Calculated properties

HfO2, recoiling Hf atom, monoclinic baddeleyite structure, axes a < b < c, β = 99°, bonded to 7 O, 192-atom cell at 0 K, kicked along [1 0.27 -0.19], 39° from pointing at a bonded neighbour, on a line that passes 0.9 Å from the O atom 4.3 Å ahead, one trajectory after a recoil of 11.9 eV by HSE06 on r²SCAN geometries (remark: not checked against measurements) → stored energy of the relaxed damage 2.85 eV
Si3N4, recoiling Si atom, β-Si3N4 structure, bonded to 4 N, 182-atom cell at 0 K, kicked along [0.23 0.03 -0.26 1], 60° from pointing at a bonded neighbour, on a line that passes 1.2 Å from the N atom 3.4 Å ahead by r²SCAN molecular dynamics (remark: not checked against measurements; run without spin, though a magnetic state lies lower) → excess energy of the relaxed damaged cell over the undamaged cell following a recoil of 35.7 eV 14.77 eV